DFT results

When In6GaP2As5 (R3m) is calculated with PET-OMAD-S (machine-learned potential), the cell volume per atom is 27 Å^3/atom.